1. monoclinic Cr2O3 (C2/m, #12): r²SCAN+U maximum local magnetic moment 2.44 Bohr magnetons, net magnetization 0.00 T, magnetic energy difference ΔE = E_other − E_FM (lowest-energy other order) -67 meV per magnetic atom [experiment: Cr2O3 (R-3c): ordered moment 2.8 μB (for Cr, 4.2 K)]